| compound | symmetry | case | observed | theory | remark | result |
|---|---|---|---|---|---|---|
| In2AsSb | P3m1 | (11-20) surface, 8.9 Å film | - | DFT (PBEsol) | - | mean NN distance 2.666 Å; distance between the top and bottom atomic planes of the slab 7.594 Å; shortest nearest-neighbor distance 2.600 Å |
| Nb2AsP | Imm2 | (010) surface, 3.4 Å film | - | DFT (PBE) | - | VBM depth below vacuum 4.85 eV |
| Au$_{4}$PbGe | I-4m2 | - | - | r²SCANh | - | calculated energy band gap 0.00 eV |
| Sr$_{4}$HfTiZr$_{2}$O$_{12}$ | P4/m | - | - | DFT (r2SCAN) | doubtful | reciprocal of the direction-averaged inverse hole effective mass 2.083 m0 |
| HfZrSe$_{2}$Te$_{2}$ | P3m1 | - | - | PBE+D3(BJ) | - | formation enthalpy -1.09 eV atom⁻¹ |
| Ta$_{2}$NbC$_{3}$ | P-3m1 | neutral missing carbon atom (next to 6 Ta), supercell of 24 atoms | - | r²SCAN+SOC | - | electronic DOS in a window of about ±0.4 eV centered on the Fermi energy 0.352 states/eV per atom |
| Al$_{3}$Ga$_{3}$As$_{4}$Bi$_{2}$ | Cm | neutral native arsenic interstitial, supercell of 48 atoms | - | DFT (r2SCAN) | - | calculated widest band gap in the vicinity of the Fermi level 0.237 eV; calculated electronic gap between occupied and empty levels 0.000 eV |
| Pb4S3Se | R-3m | - | - | hybrid DFT (HSE06) | - | calculated energy band gap 0.97 eV |
| calcium zirconium sulfide (CaZrS$_{3}$) | Pnma | (0 1 0)-oriented surface, 7.4-Å-thick slab | - | r²SCAN+D3(BJ) | doubtful: it includes the strain energy of another functional's geometry | E$_{surf}$ 0.90 J/m^2 |
| Co$_{2}$NiSi$_{6}$ | P-3m1 | - | - | DFT (PBE) | - | electronic DOS in a window of about ±0.2 eV centered on the Fermi energy 0.239 states/eV per atom |
| Cd$_{2}$Zn$_{2}$TeSe$_{3}$ | R3m | - | - | DFT (PBEsol) | - | volume 26.7 Å^3/atom |
| TiVO4 | P-421m | (100) surface, 6.8 Å film | - | DFT (PBEsol) | - | magnetic moment per atom 0.16 μ_B/atom |
| laurite (ruthenium disulfide) | - | neutral missing sulfur atom, supercell of 24 atoms | undoped RuS2 (Pa-3): band gap 1.3 eV | DFT (LDA) | - | calculated widest band gap in the vicinity of the Fermi level 0.225 eV; calculated electronic gap between occupied and empty levels 0.225 eV |
| SnSiGe2 | P1 | neutral Ge-on-Si antisite (site 1 of 3), 24-atom cell | - | hybrid DFT (HSE06) | - | calculated widest band gap in the vicinity of the Fermi level 0.711 eV; calculated electronic gap between occupied and empty levels 0.711 eV |
| 3R-NbS2 | R3m | sheet, 2 layers | - | PBE+D3(BJ) | - | energy of cleavage 0.58 J/m^2 |
| SnBiSbTe$_{4}$ | - | atomically thin sheet | - | HSE06@PBE | - | VBM depth below vacuum 5.16 eV |